AlMe2Cl adsorbed on α-cristobalite SiO2(101) with 4.9 Si-H per nm², intact molecule, surface coverage 0.61 nm^-2 | rev-vdW-DF2//r2SCAN+rVV10 (remark: not checked against measurements; counts from the monomer, though the vapour can be largely dimers) | adsorbate binding energy E_b (more negative = stronger binding): -0.57 eV